DFT results

crystal, space group, case, method, lowest ω_opt(Γ) (< 0 if imaginary) [cm-1]
CdY₂Ag, "P4/mmm, No. 123", "+2.4% biaxial strain in the (001) plane, other dimensions held", r²SCAN, 69.30